Computed values

1. Sr3Bi2 in R-3c: DFT (r2SCAN) orientationally averaged effective hole mass (harmonic average) 0.347 m₀, ΔE relative to R-3 78.69 meV per atom